Calculated properties

Formula	Symmetry	System	Theory	Remark	Result
cubic Y2O3	Ia-3	Si on Y's site next to interstitial H, charge +1, spin 1/2, on the Y site with 6 O at a mean 2.28 Å, about C1 symmetry, nucleus: Si with 3 O at 1.66 to 1.67 Å, part of the defect and with the most spin	HSE06	this charge is never the stable one; the isotropic part lacks core polarization	eigenvalue of A(²⁹Si) closest to zero -814 MHz; median-magnitude eigenvalue of A(²⁹Si) -815 MHz; largest-magnitude principal component of A(²⁹Si) -962 MHz
H diffusion in the Rh bulk	-	-	r²SCAN+rVV10	the same calculation in r2SCAN missed its lab check	excess energy of H on a substitutional site over the most favorable H configuration there 1.47 eV; interstitial hydrogen energy relative to the most stable hydrogen state there 0.00 eV
amorphous 1:1:4 indium-gallium-zinc oxide	-	O atom (bonded to 1 In, 1 Ga and 1 Zn; 2.70 Å from the defect) at an O vacancy holding two H (charge 0; as two H on metals; the missing O was bonded to 1 In, 1 Ga and 2 Zn; nearest metals Ga at 1.8 Å, Zn at 2.1 Å, In at 2.4 Å, Zn at 2.6 Å and Ga at 3.3 Å)	LAK on r²SCAN geometries	such values missed their lab check; a learned potential made the glass	¹⁷O quadrupole coupling constant (C_Q) 3.76 MHz
atomic O on the (211) facet of Ir precovered with 1.6 MeCp ligands per square nanometre	-	slab cell with a surface area of 1.82 nm²	optB88-vdW//rev-vdW-DF2	the same calculation in rev-vdW-DF2 missed its lab check on clean surfaces; the clean surface's cell may differ in width	change in E_ads with respect to the pristine surface (positive = less strongly bound) -0.02 eV
MoO₂Cl₂* dissociation into MoO₂Cl* and Cl* on the Si-terminated (112) surface of tetragonal MoSi₂ with 5.6 preadsorbed I atoms per nm²	-	slab cell with a surface area of 1.24 nm²	harmonic transition-state theory on rev-vdW-DF2	this method missed its lab check on clean surfaces' barriers; the surface itself rearranges; the layer rearranges into a higher form than its reference, and a lower one may exist; the search may have missed a lower arrangement of the layer; only an estimate, as no saddle converged; may be too fast, as any rise to the separated fragments isn't counted; further bonds break past the saddle	base-10 logarithm of the forward reaction rate constant in s⁻¹ at 200 °C 7.7; base-10 logarithm of the forward reaction rate constant in s⁻¹ at 300 °C 8.6; base-10 logarithm of the forward reaction rate constant in s⁻¹ at 400 °C 9.2; log10 of the reactive uptake coefficient at 300 °C, excluding site blocking by the layer 0.0
thermal ALD of Mo on Mo(110) from Mo(N(CH3)2)4, then HCOOH	-	doses: 10 Pa for 2 s then 100 Pa for 10 s, with 5 s purges	a mean-field microkinetic model on optB88-vdW//rev-vdW-DF2 (worse than guessing on published processes)	this model missed its lab check; the model has no sink for the precursor's carbon, so any that stays limits growth; saturation is unsure, as dense layers rebuild the surface; no growth of Mo, with solid MoO2 favoured; that may be false, as this functional puts deposition too far uphill; a gap in growth may be false, as a full layer can jam in the model	net per-cycle Mo growth at 100 °C 0.00 atoms/nm²
bare tetragonal SrTiO3(001), TiO2-ended	-	ordered monolayer of the phosphonic acid C18H39O3P (R-PO(OH)2 → RPO3H* + H*, R = octadecyl, H* on a surface anion)	optB88-vdW on rev-vdW-DF2 geometries	this kind of calculation missed its lab check	energetically most favorable coverage on a per-molecule basis (out of 2.2, 3.3 and 4.95) 3.30 molecules/nm²
α-Al₂O₃	R-3c, No. 167	cobalt substituting for aluminum, total magnetization (μB): 1 for q = +1, 0 for q = 0	DD-r²SCAN	a lower electronic state was found	transition level ε(1+/0) measured from the VBM 1.77 eV; donor ionization energy (1+/0) 8.38 eV
interstitial O in amorphous InGaZnO4 of low density (4.75 g/cm³)	-	mean over sites	r²SCAN	a learned potential made the glass; not checked against measurements; it may sooner change its charge at most sites; a lower hop is often missed	lowest single-hop barrier (charge 0, the O-O bond passes to another pair of O) 1.14 eV
hexagonal BN	-	beryllium substituting for boron adjacent to a nitrogen-on-boron antisite, at the measured lattice, charge -1, atom: Be with 3 N at 1.54 to 1.56 Å, part of the defect	HSE06 ΔSCF on r²SCAN geometries	such values missed their lab check, which had only other elements	Be 1s core-level binding energy shift relative to substitutional Be on the B site in charge state -1 0.20 eV
amorphous Ga₂O₃	-	Ga atom (bonded to 4 O; 3.40 Å from the defect) at interstitial H (charge -1; as a hydroxyl; nearest metals Ga at 2.4 Å, Ga at 2.5 Å, Ga at 2.8 Å, Ga at 3.0 Å and Ga at 3.0 Å)	HSE06 on r²SCAN geometries	such values missed their lab check; a learned potential made the glass; metals trap two of the electrons; includes a lasting rearrangement of the glass	⁷¹Ga quadrupolar coupling constant C_Q -20.9 MHz
a (110) superlattice of perovskite SrTiO3 and SrZrO3	-	1 and 3 cation planes in turn, stress-free, space group P21, pseudocubic axes a ≤ b	LDA	the same calculation in PBEsol on the r2SCAN+rVV10 structure missed its lab check	ε∞ along a 4.94; high-frequency dielectric constant along b 4.93; ε∞ (E ∥ c) 4.77
initially bare W(110), after adding 14.2 F per nm²	-	one impact of a neutral 25 eV Ar atom, incident along the normal, aimed at a point 0.1 Å from the highest atom, which is F, on a line that passes 0.08 Å from F 1.6 Å above the top and 1.37 Å from W at the top, slab at 0 K, depths below the host's highest atom, negative above it	r²SCAN molecular dynamics	one trajectory, not a mean	slab kinetic energy at 79.3 fs 10.93 eV; slab kinetic energy at 106.2 fs 9.13 eV; slab kinetic energy at 132.3 fs 6.35 eV; slab kinetic energy at 158.2 fs 7.25 eV; slab kinetic energy at 200.7 fs 8.01 eV; slab kinetic energy at 370.7 fs 5.32 eV
bixbyite In2O3	Ia-3	interstitial N, charge +3, no free-carrier scattering, 1e20 defects/cm³	HSE06 (partly with r²SCAN force constants) + T-matrix and Boltzmann transport	the same calculation in r2SCAN missed its lab check on dopants that give free carriers; the defect's scattering is probably a little low; rough, as an atom is too loosely held to be harmonic	lattice thermal conductivity κL at 300 K with the defect modeled as a massless force-constant perturbation 9.66 W/m-K
amorphous In-Ga-O with In:Ga = 1:2	-	Ga atom (bonded to 5 O at 1.85 to 2.04 Å), pristine structure from quench run 8	HSE06 on r²SCAN geometries	such values missed their lab check; a learned potential made the glass	⁷¹Ga quadrupolar coupling constant C_Q -12.9 MHz
substitutional Cu_Co at the coincidence boundary between B20 CoSi (001) and TaN (0001) in the WC structure with Ta termination	-	Co replaced by a solute atom 1.9 Å from the interface, coverage one solute per 1.54 nm², 8 and 21 surface cells matched, relative rotation 0°, TaN strained -0.5% and -1.5%	r²SCAN	not checked against measurements; an idealized interface, with no sites tried inside the TaN; r2SCAN probably overstates its magnetism; the host has moments that may be an artifact; the interface was relaxed in a higher electronic state	solute binding energy relative to a substitutional site in bulk CoSi, negative if bound -0.37 eV
the gas-phase ligand exchange RhHCl2 + AlH3 → RhH2Cl + AlH2Cl	-	-	ωB97X-D3(BJ)	-	r(Rh–Cl) of the reacting bond in the first reactant 2.19 angstrom; Mayer bond order (MBO) of the reactive Rh–Cl bond in the first reactant 1.07; net charge on the Rh atom in reactant 1 by Hirshfeld partitioning 0.44 e; length of the reacting Al–H bond in the second reactant 1.59 angstrom; BO_Mayer(Al–H) of the reacting bond in reactant 2 0.95; net atomic charge of Al in the second reactant from Hirshfeld analysis 0.49 e
orthorhombic Hf0.5Zr0.5O2 between TiN(111) electrodes	-	added F atom (bonded to 1 Zr at 2.15 Å and 3 Ti at 2.18 to 2.22 Å; 1.1 Å outside the electrode's outer plane that the polarization points towards) at F on O's site (1.1 Å outside the electrode's outer plane that the polarization points towards) in a stack	LAK ΔSCF on r²SCAN geometries	atoms' shifts narrowly missed their lab check; one small model of the interface; includes a wider rearrangement of the stack; atoms move off their sites; the stack's own moments are left out; the oxide's binding energies are probably too high	F 1s XPS peak position in binding energy (EF = 0, calibrated to one measured peak) 687.18 eV
Hf₀.₅Zr₀.₅O₂ + 12.5 at.% Ce (cation basis), orthorhombic Pbca, antipolar	-	-2% biaxial strain relative to the polar phase's (001) plane, lowest-energy orientation for this phase, one Hf₁₄Zr₁₄Ce₄O₆₄ SQS cell	GGA-PBEsol	not checked against measurements	min(apc, bpc, cpc) 4.985 angstrom; intermediate axis length of the pseudocubic unit cell 5.171 angstrom; pseudocubic long-axis length 5.281 angstrom
Ga7AlAs8	F-43m	Zr on Ga's site, an ordered alloy, on the 24g site with 4 As neighbours at a mean 2.46 Å	HSE06	this method missed its lab check on levels	ZPL energy for hole capture by the 0 charge state 1.08 eV; Franck–Condon shift for hole capture at charge 0 0.08 eV; luminescence band maximum for radiative capture of a hole by the defect with charge 0 1.00 eV; PL FWHM (300 K, hole capture, initial charge 0) 0.15 eV
Al–As bond cleavage in AlCl₂(H₂O)-AsH₂ (a cluster model of AlAs) by H₃PO₄ in aqueous solution	-	explicit solvation by 3 further H2O, 1 mol dm⁻³ etchant, mechanism in which the metal first coordinates the new ligand	ωB97M-V/SMD//B3LYP-D4	this method missed its lab check; the change with temperature is unreliable; the metal has fewer neighbors than in many solids, so may react far more easily than its film; the metal may hold too few waters; ωB97M-V's barriers on metals are below measured ones	effective activation Gibbs energy at 80 °C (maximum rise above the lowest preceding minimum, reactants included) 52.5 kJ/mol; decadic logarithm of the Eyring–Polanyi rate per bond in s⁻¹ at 80 °C with etchant at 1 mol dm⁻³ 5.1; effective activation Gibbs energy at 160 °C (maximum rise above the lowest preceding minimum, reactants included) 54.5 kJ/mol; decadic logarithm of the Eyring–Polanyi rate per bond in s⁻¹ at 160 °C with etchant at 1 mol dm⁻³ 6.4
near-interface Cu_In in an a-HfO₂/a-In₃GaZn₂O₈ stack	-	site in the amorphous In₃GaZn₂O₈ film, 0.6 Å off interface 2, CN = 6 (O)	HSE06	one site in one model; this method missed its lab check	isotropic Cu-63 hyperfine coupling constant of the atom with the largest spin density, charge state +1 -335.2 MHz
amorphous AlOF	-	ligand transfer F* + SiCl(CH3)3 → Cl* + SiF(CH3)3, which hands Cl to a top Al atom (originally bonded to 4 F and 2 O), 1.39 nm² cell	HSE06-D3(BJ)//r²SCAN+rVV10	not checked against measurements; one site of one small amorphous model; the starting site has a lower form	energy of the deepest well located, relative to the separated reactants -1.55 eV; ΔEr from the lowest-energy bound state found to the separated products 1.44 eV
the gas-phase silylation MnCp2 + SiH4 → Mn(SiH3)Cp + CpH	-	-	PBE0-D3(BJ)//ωB97X-D3(BJ)	not checked against measurements; a ground state's spin is unsure	enthalpy change from reactants to products at 298 K 87.5 kJ/mol
hydroxylated (101) face of α-cristobalite SiO₂ with 4.9 OH nm⁻² present as single silanols	-	band of the bend of CH bonded to two C and Hf (the 5th highest in wavenumber of 6 such; 4 modes per cell) at the reacting site after the step O-H* + HfCp2Me2 → O-Hf(C5H5)2Me* + CH4, 1.6 nm² per periodic cell	GGA-PBEsol	not checked against measurements; the product may have lower forms	infrared intensity per cell for polarization perpendicular to the surface 53 km/mol
tetragonal (P42/nmc) HfO2 with Gd on 12.5% of the cation sites and F on 6.25% of the anion sites	-	stress-free, one quasi-random Hf28Gd4O60F4 cell	HSE06 on r²SCAN+rVV10 geometries	the same calculation in r2SCAN+rVV10 missed its lab check; the tetragonal cell is distorted, and is tetragonal only on average	total energy relative to the ferroelectric orthorhombic phase (Pca21) 29.1 meV per formula unit
bare monoclinic ZrO2(-111)	-	ordered monolayer of the phosphonic acid C12H24F3O3P (R-PO(OH)2 → RPO3H* + H*, R = 12,12,12-trifluorododecyl, H* on a surface anion), 4.51 molecules per nm², 2 per cell	rev-vdW-DF2	this kind of calculation missed its lab check; such tilts were far too large; a proton has passed between the heads, so the equation gives their average form	average chain tilt angle with respect to the surface normal 35 °
reaction Hf(NH2)Cp2* + H* → Hf(NH2)(Cp)* + CpH* on Hf/N-terminated HfN(100)	-	-	r²SCAN+rVV10//rev-vdW-DF2	the same calculation in rev-vdW-DF2 missed its lab check; the saddle is only one stage's, and another may be higher; a lower path, on which other bonds change too, may exist; the barrier may be far too high, as the path may not begin at the reactant's lowest pose; DFT didn't follow the whole path	activation energy Ea (reference: reactants adsorbed separately) 2.29 eV
near-interface Si DB (three Si back bonds) with extra H in HfSiO₄/Si(001)	-	0.6 Å into the silicon from its lower (001) interface with HfSiO₄ (interface 2)	r²SCAN	one site in one model; a lower structure may be missing; the same calculation in HSE06 missed its lab check	hydrogen binding energy (positive when bound, relative to the free atom) for a charge-conserving reaction at q = 0 3.47 eV; E_bind (isolated H atom reference, EF = E_VBM(Si), > 0 if bound) 3.47 eV; hydrogen binding energy referenced to the free atom for a Fermi level in the middle of the silicon band gap (positive when bound) 3.47 eV; binding energy relative to an isolated H atom with the Fermi level at the Si conduction band minimum (positive = bound) 3.31 eV
gaseous TaCl3(NH2)	-	name: amidotrichlorotantalum	G0W0@ωB97X-D3(BJ)//ωB97X-D3(BJ)	not checked against measurements	vertical ionization energy from occupied level 13 (counted from the HOMO, degenerate levels as one) 26.9 eV
hydroxylated anatase TiO₂(001) slab with 4.7 terminally bound OH per nm² of surface	-	C atom (in C7H20NSi, which has no bond to the surface; bonded to 3 H and C; 2.3 Å above the adsorbate-free surface's top heavy atom) of reacted SiMe3(NEt2) (turned into C7H20NSi (with H from the slab, with no bond to the surface)), at a coverage of 0.78/nm²	r²SCAN ΔSCF on r²SCAN+rVV10 geometries	not checked against measurements; the real surface's full reconstruction is left out; other products may be lower	core-level C 1s binding-energy shift (relative to C bonded to 3 H and C in gaseous SiMe3(NEt2)) 0.54 eV; initial-state part of the C 1s shift (relative to C bonded to 3 H and C in gaseous SiMe3(NEt2)) 1.52 eV; final-state (screening) part of the C 1s shift (relative to C bonded to 3 H and C in gaseous SiMe3(NEt2)) -0.98 eV
H-terminated Ge(100)-(2×1) (one H per dimer atom)	-	recoil ejection of GeH from the surface, whole-group kick to GeH, θ = 25° from the outward normal, φ random over open azimuths, E_recoil = 7.703 eV, 3 Ge-Ge bonds to the surface, Ge 1.45 Å below the top atom, A = 1.28 nm², T = 0 K, one run	r²SCAN molecular dynamics	-	displacement of the most displaced slab atom as the departing GeH clears the surface 0.45 angstrom